Simulation summary

DFT (r2SCAN) run on CdZnSi2P4 (I-4) finished: mean onsite force constant of the cadmium atoms = 113 N/m, mean onsite force constant of the zinc atoms = 101 N/m, mean onsite force constant of the silicon atoms = 239 N/m, mean onsite force constant of the phosphorus atoms = 201 N/m
r2SCAN+U+rVV10 run on FeBr2·4H2O (P2_1/c) finished: mean onsite force constant of the iron atoms = 158 N/m, mean onsite force constant of the oxygen atoms = 573 N/m, mean onsite force constant of the hydrogen atoms = 265 N/m, mean onsite force constant of the bromine atoms = 50 N/m
r2SCAN+rVV10 run on AgCuCdSnSe4 (I-4) finished: mean onsite force constant of the silver atoms = 56 N/m, mean onsite force constant of the copper atoms = 60 N/m, mean onsite force constant of the cadmium atoms = 88 N/m, mean onsite force constant of the tin atoms = 170 N/m, mean onsite force constant of the selenium atoms = 121 N/m
r2SCAN+rVV10 run on Ag2ReCl6 (R-3) finished: mean onsite force constant of the silver atoms = 41 N/m, mean onsite force constant of the rhenium atoms = 315 N/m, mean onsite force constant of the chlorine atoms = 96 N/m